Computed values

Task: estimate the r2SCAN+rVV10 result for YbCs<sub>2</sub>I<sub>2</sub>Br<sub>2</sub> (I4/mmm).
Answer: volume per atom 46.6 Å^3/atom